DFT results

Mo(110) (bare) against a-Si3N4 terminated by NH2 at 4.3 per nm² and NH at 4.3 per nm², initial uptake of bis(tert-butylimido)bis(dimethylamido)molybdenum after the inhibitor butanal (100 Pa; a layer with a one-molecule gap in each cell wherever it stays), p_precursor = 10 Pa / transition-state theory on rev-vdW-DF2//r2SCAN+rVV10 (no better than guessing on published processes) (remark: this method missed its lab check on sticking probabilities; first steps on ideal surfaces, not a film's selectivity; one patch of a glass that a learned potential made; the slab has a lower form; this approach missed its lab check on selectivity; uptake on Mo(110) may be too low) / log10 of the Mo(110)/Si3N4 uptake rate ratio at 150 °C: -60.3 / log10 of the Mo(110)/Si3N4 uptake rate ratio at 250 °C: -49.2 / log10 of the Mo(110)/Si3N4 uptake rate ratio at 350 °C: -41.7